{"formula": "Ti4BN3", "sg": "Pm-3m", "xc": "hybrid DFT (HSE06)", "E_form [eV/atom]": -1.57}
{"formula": "TaTiNbAu", "sg": "P4mm", "xc": "DFT-PBEsol", "E_form [eV/atom]": -0.18}